{"compound": "strontium monosulfide", "space_group": "Pm-3m", "method": "DFT (r2SCAN)", "formation enthalpy [eV atom⁻¹]": -2.16, "measured": "SrS (Fm-3m): formation enthalpy -113.1 kcal/mol (298 K)"}
{"compound": "Hf4H7", "space_group": "P-42m", "system": "non-spin-polarized", "method": "DFT (r2SCAN)", "formation enthalpy [eV atom⁻¹]": -0.53}